DFT results

DFT-r2SCAN predicts that Sr3Y2Si3 (space group P4/mbm) has a ΔHf of -0.6 eV atom⁻¹.

DFT-r2SCAN gives GdAlO3 perovskite (space group Pnma) a ΔHf of -3.6 eV atom⁻¹. In experiments on it, the formation enthalpy is -1785 kJ/mol (perovskite, 298 K).

r2SCAN+rVV10 gives HgBeSe2 (space group I-42d) a ΔHf of -0.6 eV atom⁻¹.

r2SCAN+rVV10 predicts that MgNi4S5 (space group P-6m2) has a ΔHf of -0.7 eV atom⁻¹.